WTa2HfC4 (R3m), -1% biaxial strain in the (0001) plane by r2SCAN → density of states within about 0.4 eV of the Fermi level 0.287 states/eV per atom, energy relative to the unstrained cell 4.722 meV/atom, mean in-plane stress, positive in tension -6.759 GPa